DFT results

DFT-r2SCAN predicts that an O atom (bonded to 2 In, 1 Ga and 1 Zn; 3.86 Å from the defect) at an O vacancy (charge +2; the missing O was bonded to 1 In and 3 Zn; nearest metals Zn at 2.0 Å, Zn at 2.1 Å, In at 2.3 Å, Zn at 2.6 Å and In at 3.2 Å) in a-InGaZnO$_{4}$ (remark: not checked against measurements; a learned potential made the glass; without the cell's charged background, about 0.2 eV higher per unit of positive charge; with the core hole its sign may differ) has an initial-state O 1s binding-energy shift (relative to its element's mean in the defect-free film) of 0.44 eV and an initial-state O 1s binding-energy shift (relative to the same atom without the defect) of 0.23 eV.